Computed values

With PET-OMat-S (machine-learned potential), we obtain for trigonal Hf1 S6 Ti1 W1 [No. 149] a cell volume per atom of 20 Å³/atom.

Calculations on triclinic Ag1 Cd2 Ge2 Li3 Se6 Te2 [No. 1] with PBEsol yield a cell volume per atom of 26 Å³/atom.